Compound  System  Method  Remark  C_Q (e²qQ/h) of ¹⁷O [MHz]
amorphous form of InGaZnO4  O atom (bonded to 1 In, 1 Ga and 1 Zn; 3.07 Å from the defect) at an O vacancy (charge +2; the missing O was bonded to 3 In and 1 Zn; nearest metals In at 2.2 Å, In at 2.4 Å, Zn at 2.5 Å, In at 2.5 Å and Zn at 3.1 Å)  HSE06 on r2SCAN geometries  such values missed their lab check; a learned potential made the glass  -5.83